Calculated properties

Task: estimate the LAK ΔSCF on r²SCAN geometries result for a Ga atom (neighbours O at 1.79, 1.85, 1.86 and 1.89 Å; nearest metal Zn at 2.83 Å; 3.77 Å from the defect) at interstitial H (charge +1; as a hydroxyl; nearest metals Ga at 2.4 Å, Zn at 2.4 Å, Zn at 2.5 Å, Zn at 2.8 Å and Ga at 2.9 Å) in amorphous InGaZnO4 (remark: not checked against measurements; a learned potential made the glass; without the cell's charged background, about 0.2 eV higher per unit of positive charge).
Answer: core-electron binding energy shift ΔCEBE of Ga 2p from the Ga mean in the defect-free film 0.40 eV